First-principles data

When the (10-11) surface of Li6UO6 in R-3m (10.3 Å film) is calculated with HSE, the surface energy σ is 0.47 J m⁻². We ran GGA-PBEsol on the (100) surface of K2NaNbSe4 in I-42m (8.0 Å film) (remark: doubtful: the cells may differ in a second way, such as a distortion that only some of them made, so their differences needn't come from the stated change) and found that its surface energy σ is 0.19 J m⁻². When the (010) monoclinic In4AsSb3 surface in C2/m, No. 12 (10.4 Å thick layer) is calculated with BEEF-vdW (remark: doubtful: it includes the strain energy of another functional's geometry), the surface energy σ is 0.38 J m⁻². When the (110) tetragonal CuNi5 surface in P4/mmm, No. 123 (5.2 Å thick layer) is calculated with SevenNet-0 (machine-learned potential), the surface energy σ is 1.78 J m⁻². When the (101) surface of Y5Sc4Rh4 in I4/m (11.8 Å film) is calculated with r²SCAN, the surface energy σ is 1.14 J m⁻². We ran LDA on the (100) orthorhombic Al2Ni3 surface in Fdd2, No. 43 (8.4 Å thick layer) (remark: doubtful: it includes the strain energy of another functional's geometry) and found that its surface energy σ is 2.24 J m⁻². When the (11-20) trigonal Ni2CoV2Si4 surface in P3m1, No. 156 (5.6 Å thick layer) is calculated with r²SCAN (remark: doubtful), the surface energy σ is 1.74 J m⁻². We ran SOGGA on the (10-10) rhombohedral BiLa2S surface in R-3m, No. 166 (7.6 Å thick layer) (remark: doubtful: it includes the strain energy of another functional's geometry) and found that its surface energy σ is 1.04 J m⁻².